Computed values

Fe3Rh2 in P4/mmm by DFT (r2SCAN) -> mean Bader basin volume V_Bader of Fe 10.8 Å³, mean Bader basin volume V_Bader of Rh 16.4 Å³